Calculations on C32H28Cu2N4O12 [P-1] with HSE06 hybrid DFT yield a computed band gap of 3.99 eV.
Calculations on Cs$_{2}$RuBr$_{5}$Cl [I4mm, #107] with HSE06 hybrid DFT yield a computed band gap of 1.67 eV.